{"compound": "GeBiSbSe4", "system": "2D sheet", "method": "DFT (PBE)", "remark": "doubtful", "ionization potential (IP) [eV]": 5.6}
{"compound": "1T-platinum diselenide", "space_group": "P-3m1", "system": "2D sheet, 1 layer", "method": "DFT (LDA)", "ΔH_f [eV atom⁻¹]": -0.3}
{"compound": "WMoO6", "space_group": "Cmcm", "system": "V substituting for W, 1 in 4", "method": "DFT (PBE)", "remark": "doubtful: it includes the strain energy of another functional's geometry", "substitution energy [eV]": 1.6}
{"compound": "monoclinic ordered Sn0.2Si0.8", "space_group": "C2", "method": "HSE06@PBE", "theoretical VBM–CBM gap [eV]": 1.0}